Interstitial hydrogen in Mo$_{2}$O$_{9}$Zn$_{3}$ (space group P2$_{1}$/m, #11) was studied in HSE06, where its (0/+1) CTL above the VBM equals 3.31 eV, its (0/+1) CTL below the CBM equals 1.19 eV, its (−1/0) CTL above the VBM equals 4.05 eV and its (−1/0) CTL below the CBM equals 0.44 eV.